Calculated properties

Q: What does HSE06 give for a N dopant on an O site adjacent to a La dopant on a Zr site in monoclinic O2Zr (charge +3, spin 1/2, on the O site with 3 Zr at a mean 2.09 Å, about C1 symmetry, nucleus: Zr with 7 O at 2.02 to 2.30 Å and 1 N at 2.58 Å, 2.58 Å from the atom with the most spin) (remark: the sign means little, as η is near 1)?
A: The quadrupolar coupling constant of ⁹¹Zr is -36.8 MHz and the EFG asymmetry (V_xx − V_yy)/V_zz is 0.92.

Task: estimate the binary-encounter-Bethe (BEB) theory on G0W0 levels//ωB97X-D3(BJ) result for gaseous Se(OMe)2 (name: dimethoxoselenium) (remark: not checked against measurements).
Answer: Maxwellian EII rate coefficient at kT_e = 2 eV 4.3e-16 m³/s, Maxwellian EII rate coefficient at kT_e = 3 eV 3.1e-15 m³/s, Maxwellian EII rate coefficient at kT_e = 5 eV 1.8e-14 m³/s and Maxwellian EII rate coefficient at kT_e = 10 eV 9.3e-14 m³/s

Q: What does HSE06 give for N on C's site next to Sn on C's site in C (space group Fd-3m) (charge 0, spin 1/2, about Cs symmetry, nucleus: C with 4 C at 1.54 to 1.55 Å, 2.52 Å from the atom with the most spin, mean of 2 alike)?
A: The smallest-magnitude principal component of the carbon-13 HFC tensor is 11.0 MHz, the intermediate-magnitude principal value of the ¹³C hyperfine tensor is 11.5 MHz, the A(¹³C) principal value (largest in magnitude) is 15.0 MHz and the core contribution to A_iso(¹³C) is -0.70 MHz.

Task: estimate the DD-PBE0 on r2SCAN geometries result for an extra Mo atom in borophosphosilicate glass at a 3:2:14 ratio of B to P to Si (net charge +2, Fermi energy at midgap, cell average over ground-state sites) (remark: not checked against measurements; the glass is a bond-switching model).
Answer: dissolution energy with respect to a free Mo atom -2.82 eV

Q: What does r2SCAN give for Hf on Zr's site in ZrN (space group Fm-3m) (remark: not checked against measurements)?
A: The Hf impurity formation energy, referenced to bulk Hf and bulk Zr is 0.08 eV.

Q: What does HSE06 give for N at an O site in the (110) twin boundary of the monoclinic HfO2 polymorph (charge -1e, solute coverage 1/1.15 nm⁻²) (remark: not checked against measurements; no finite-size charge correction)?
A: The energy change on moving the solute from a substitutional site in bulk HfO2 to the most stable segregation site is -0.05 eV.

Q: What does transition-state theory on r2SCAN+rVV10 with PBEsol's prefactor give for a single Co adatom at a close-packed step of Rh(100) (remark: this method missed its lab check on barriers; the program warned about an electronic state; the slab's magnetism may be an artefact)?
A: The rate constant k(25 °C) per path for descent of the step by hopping is 3.1e-08 s⁻¹, the rate constant k(100 °C) per path for descent of the step by hopping is 0.00033 s⁻¹, the rate constant k(250 °C) per path for descent of the step by hopping is 13 s⁻¹ and the rate constant k(400 °C) per path for descent of the step by hopping is 4700 s⁻¹.

Q: What does r2SCAN give for V_Al near the SiO2/Al0.25Ga0.75N interface on the polar faces of Al0.25Ga0.75N (5.8 Å into the Al0.25Ga0.75N from interface 1, the metal face, (0001), of Al0.25Ga0.75N against SiO2, at a site bonded to 4 N, Fermi level at the VBM of Al0.25Ga0.75N, against fcc Al) (remark: one site in one model; a broken-symmetry spin state; not checked against measurements)?
A: The formation energy (q = +1) is 9.10 eV.

Q: What does LDA on r2SCAN+rVV10 geometries give for a substrate-free Hf0.5Zr0.5O2 film with a thickness of 6 cation layers, cut parallel to the (111) plane of the polar Pca21 crystal (P along c, Hf and Zr in alternate planes, 1×2 periodicity, 2 OH⁻ on the positive polar surface and 2 H⁺ on the negative polar surface, doping 2 La_Hf and 1 V_O per 91 Å², dopant sites in the top cation layer of the positive polar surface) (remark: not checked against measurements; includes a lasting rearrangement of the host; sensitive to the arrangement of H)?
A: The change in vacuum-level offset upon doping (positive-polarization face minus negative-polarization face) is -0.44 eV.

Task: estimate the r2SCAN+rVV10 result for the reaction Sr-O + HCl → Sr-Cl + H-O of one molecule with one Sr-O bond in SrTiO3 in non-crystalline form (one representative bond (d = 2.48 Å), attacked Sr with 6 O neighbours, leaving O with 1 Ti and 3 Sr neighbours at 99°, 110°, 149° to the bond, no molecule present) (remark: a learned potential made the glass).
Answer: QTAIM charge of the attacked Sr center 1.61 e and Bader charge on the leaving O atom -1.30 e

Task: estimate the ωB97X-D3(BJ) result for the gas-phase protolysis Pt(CH3)(NH2)(cod) + NH3 → Pt(NH2)2(cod) + CH4 (cod: 1,5-cyclooctadiene).
Answer: Pt–N internuclear separation for the new bond in the first-listed product 1.98 Å, MBO(Pt–N) for the new bond in the first product 0.86, charge on Pt in the first product from Hirshfeld population analysis 0.46 e, d(H–C) of the new bond in the second product 1.10 Å and Mayer bond order (MBO) of the newly formed H–C bond in the second product 1.00

Task: estimate the r2SCAN result for a single B atom inserted into amorphous WSi2 (in one cell, at the highest saddle of the easiest endless path, with nearby atoms Si 2.07, Si 2.10, Si 2.11, Si 2.16, W 2.18 Å away, without zero-point energy) (remark: not checked against measurements; for H in metallic glasses such barriers are mostly above the measured ones; a learned potential made the glass).
Answer: activation energy of permeation per B atom, w.r.t. α-rhombohedral B 1.61 eV